| Formula | Symmetry | Case | Functional | Remark | Result |
|---|---|---|---|---|---|
| tetragonal Al3Ta | No. 139 | mode I cleavage on (110), D022 structure, cut between atomic planes 1.36 Å apart, with Al outermost on one side and Ta and Al on the other | r2SCAN | - | traction (at a rigid opening of 1.4 Å) 16.1 GPa; traction (at a rigid opening of 1.9 Å) 7.47 GPa; traction (at a rigid opening of 2.6 Å) 2.90 GPa; traction (at a rigid opening of 3.6 Å) 0.92 GPa |
| hexagonal Co | No. 194 | (0001) cleavage through a layer of substitutional Zr on Co sites, zirconium sheet concentration 4.78/nm², equivalent to 1 in every 4 primitive planar cells, neutral supercell, split at an interlayer distance of 1.98 Å | PBEsol | - | traction (at a rigid opening of 2.2 Å) 6.30 GPa |
| Pt | Fm-3m | cleavage through a sheet of Cu on Pt sites in the (111) plane, 3.72 Cu per nm² or 1 per 4 primitive cells of the plane, neutral cell, cut between atomic planes 2.27 Å apart | r2SCAN | a lower, probably false magnetic state was set aside | traction (at a rigid opening of 0.25 Å) 24.2 GPa; traction (at a rigid opening of 0.45 Å) 28.9 GPa; traction (at a rigid opening of 0.65 Å) 27.1 GPa; traction (at a rigid opening of 0.9 Å) 21.8 GPa; traction (at a rigid opening of 1.4 Å) 11.6 GPa; traction (at a rigid opening of 2.2 Å) 3.60 GPa |
| tetragonal MoSi2 | No. 139 | mode I cleavage on (100), C11b, Mo–Si/Mo–Si cleavage, interplanar distance 1.60 Å at the cut | r2SCAN | - | traction (at a rigid opening of 0.15 Å) 20.8 GPa; traction (at a rigid opening of 0.3 Å) 33.6 GPa; traction (at a rigid opening of 0.45 Å) 40.5 GPa; traction (at a rigid opening of 0.6 Å) 42.8 GPa; traction (at a rigid opening of 0.8 Å) 40.6 GPa; traction (at a rigid opening of 1.05 Å) 32.3 GPa |
| cubic CaF2 | No. 225 | mode I cleavage on (211), C1 (fluorite) structure, split between adjacent atomic planes spaced 1.11 Å, Ca and F in the top layer of each half | r2SCAN | - | traction (at a rigid opening of 0.15 Å) 7.86 GPa; traction (at a rigid opening of 0.3 Å) 12.0 GPa; traction (at a rigid opening of 0.45 Å) 14.0 GPa; traction (at a rigid opening of 0.6 Å) 14.6 GPa; traction (at a rigid opening of 0.8 Å) 14.2 GPa; traction (at a rigid opening of 1.05 Å) 12.7 GPa |
| cubic ZnS | No. 216 | mode I cleavage on (111), fracture surfaces ending in Zn and S layers respectively, originally 2.34 Å apart | r2SCAN | - | traction (at a rigid opening of 1.4 Å) 11.9 GPa; traction (at a rigid opening of 1.9 Å) 7.24 GPa; traction (at a rigid opening of 2.6 Å) 3.41 GPa; traction (at a rigid opening of 3.6 Å) 1.18 GPa |
| AlN | P63mc | cleavage through a sheet of As on N sites in the (10-10) plane, wurtzite structure, 1.62 As per nm² or 1 per 4 primitive cells of the plane, neutral cell, cut between atomic planes 1.79 Å apart, with Al and N outermost on both sides | r2SCAN | - | traction (at a rigid opening of 0.25 Å) 35.5 GPa; traction (at a rigid opening of 0.45 Å) 41.4 GPa; traction (at a rigid opening of 0.65 Å) 39.1 GPa; traction (at a rigid opening of 0.9 Å) 32.0 GPa; traction (at a rigid opening of 1.4 Å) 17.3 GPa; traction (at a rigid opening of 2.2 Å) 5.28 GPa |
| cubic Al2Pt | No. 225 | mode I cleavage on (100), CaF2-type, cut across a 1.47 Å interplanar gap to give one Pt- and one Al-terminated surface | r2SCAN | - | traction (at a rigid opening of 0.15 Å) 10.3 GPa; traction (at a rigid opening of 0.3 Å) 17.0 GPa; traction (at a rigid opening of 0.45 Å) 20.9 GPa; traction (at a rigid opening of 0.6 Å) 22.7 GPa; traction (at a rigid opening of 0.7 Å) 23.0 GPa; traction (at a rigid opening of 0.8 Å) 22.7 GPa |
| cubic BaF2 | No. 225 | mode I cleavage on (111), CaF2-type, interlayer spacing 1.79 Å at the cut, F termination on both faces | r2SCAN | - | traction (at a rigid opening of 1.4 Å) 2.10 GPa; traction (at a rigid opening of 1.9 Å) 0.94 GPa; traction (at a rigid opening of 2.6 Å) 0.29 GPa; traction (at a rigid opening of 3.6 Å) 0.15 GPa |
| hexagonal Ru | No. 194 | (0001) cleavage through a layer of substitutional Ti on Ru sites, titanium sheet concentration 3.95/nm², equivalent to 1 in every 4 primitive planar cells, neutral supercell, split at an interlayer distance of 2.13 Å | r2SCAN | - | traction (at a rigid opening of 2.2 Å) 8.01 GPa |
| hexagonal SiC | No. 186 | mode I cleavage on (0001), 4H, interlayer spacing 1.89 Å at the cut, complementary Si- and C-terminated faces | r2SCAN | - | traction (at a rigid opening of 0.15 Å) 35.1 GPa; traction (at a rigid opening of 0.3 Å) 51.1 GPa; traction (at a rigid opening of 0.45 Å) 56.8 GPa; traction (at a rigid opening of 0.52 Å) 57.3 GPa; traction (at a rigid opening of 0.6 Å) 56.9 GPa; traction (at a rigid opening of 0.8 Å) 52.8 GPa |
| cubic Al | No. 225 | (111) cleavage through a layer of substitutional Mg on Al sites, magnesium sheet concentration 3.63/nm², equivalent to 1 in every 4 primitive planar cells, neutral supercell, split at an interlayer distance of 2.30 Å | r2SCAN | - | traction (at a rigid opening of 0.25 Å) 10.0 GPa; traction (at a rigid opening of 0.45 Å) 12.4 GPa; traction (at a rigid opening of 0.49 Å) 12.4 GPa; traction (at a rigid opening of 0.65 Å) 11.8 GPa; traction (at a rigid opening of 0.9 Å) 9.59 GPa; traction (at a rigid opening of 1.4 Å) 5.51 GPa |
| cubic LiF | No. 225 | mode I cleavage on (100), interlayer spacing 1.99 Å at the cut, mixed Li/F termination on both faces | r2SCAN | - | traction (at a rigid opening of 1.4 Å) 1.70 GPa; traction (at a rigid opening of 1.9 Å) 0.93 GPa; traction (at a rigid opening of 2.6 Å) -0.09 GPa; traction (at a rigid opening of 3.6 Å) -0.33 GPa |
| LiNbO3 | R3c | cleavage on the (11-20) plane, LiNbO3-type structure, a corrugated cut whose sides interlock by 0.73 Å, with O outermost on both sides | r2SCAN | this cut was chosen for its relaxed work, and a flat one may break fewer bonds | traction (at a rigid opening of 1.4 Å) 15.6 GPa; traction (at a rigid opening of 1.9 Å) 8.25 GPa; traction (at a rigid opening of 2.6 Å) 3.12 GPa; traction (at a rigid opening of 3.6 Å) 0.66 GPa |
| hexagonal GaN | No. 186 | mode I cleavage on (11-20), wurtzite-type, cleavage plane between layers spaced 1.59 Å apart, exposing gallium and nitrogen on each face | r2SCAN | - | traction (at a rigid opening of 0.15 Å) 23.0 GPa; traction (at a rigid opening of 0.3 Å) 34.5 GPa; traction (at a rigid opening of 0.45 Å) 38.2 GPa; traction (at a rigid opening of 0.49 Å) 38.5 GPa; traction (at a rigid opening of 0.6 Å) 37.6 GPa; traction (at a rigid opening of 0.8 Å) 32.9 GPa |
| cubic Cu | No. 225 | (111) cleavage through a layer of substitutional Zn on Cu sites, zinc sheet concentration 4.52/nm², equivalent to 1 in every 4 primitive planar cells, neutral supercell, split at an interlayer distance of 2.06 Å | r2SCAN | - | traction (at a rigid opening of 0.25 Å) 17.7 GPa; traction (at a rigid opening of 0.45 Å) 20.9 GPa; traction (at a rigid opening of 0.65 Å) 20.0 GPa; traction (at a rigid opening of 0.9 Å) 16.6 GPa; traction (at a rigid opening of 1.4 Å) 9.90 GPa; traction (at a rigid opening of 2.2 Å) 3.70 GPa |
| tetragonal TiO2 | No. 136 | mode I cleavage on (100), rutile structure, cleaved between atomic layers 0.50 Å apart, both surfaces O-terminated | r2SCAN | - | traction (at a rigid opening of 0.15 Å) 15.5 GPa; traction (at a rigid opening of 0.3 Å) 23.7 GPa; traction (at a rigid opening of 0.45 Å) 26.8 GPa; traction (at a rigid opening of 0.51 Å) 27.1 GPa; traction (at a rigid opening of 0.6 Å) 26.7 GPa; traction (at a rigid opening of 0.8 Å) 23.8 GPa |
| cubic TaC | No. 225 | mode I cleavage on (100), interlayer spacing 2.23 Å at the cut, mixed Ta/C termination on both faces | r2SCAN | - | traction (at a rigid opening of 1.05 Å) 18.3 GPa; traction (at a rigid opening of 1.4 Å) 10.6 GPa; traction (at a rigid opening of 1.9 Å) 5.14 GPa; traction (at a rigid opening of 2.6 Å) 2.40 GPa; traction (at a rigid opening of 3.6 Å) 0.86 GPa |
| cubic AlNi | No. 221 | mode I cleavage on (110), interlayer spacing 2.02 Å at the cut, mixed Ni/Al termination on both faces | r2SCAN | - | traction (at a rigid opening of 0.15 Å) 15.5 GPa; traction (at a rigid opening of 0.3 Å) 23.9 GPa; traction (at a rigid opening of 0.45 Å) 27.7 GPa; traction (at a rigid opening of 0.52 Å) 27.9 GPa; traction (at a rigid opening of 0.6 Å) 27.7 GPa; traction (at a rigid opening of 0.8 Å) 25.3 GPa |
| cubic Rh | No. 225 | mode I cleavage on (111), fracture between adjacent planes of atoms initially 2.19 Å apart | r2SCAN | - | traction (at a rigid opening of 1.4 Å) 15.0 GPa; traction (at a rigid opening of 1.9 Å) 7.53 GPa; traction (at a rigid opening of 2.6 Å) 2.69 GPa; traction (at a rigid opening of 3.6 Å) 0.63 GPa |
| cubic InP | No. 216 | mode I cleavage on (110), interlayer spacing 2.09 Å at the cut, mixed In/P termination on both faces | r2SCAN | - | traction (at a rigid opening of 1.05 Å) 12.2 GPa; traction (at a rigid opening of 1.4 Å) 8.79 GPa; traction (at a rigid opening of 1.9 Å) 4.72 GPa; traction (at a rigid opening of 2.6 Å) 1.75 GPa; traction (at a rigid opening of 3.6 Å) 0.38 GPa |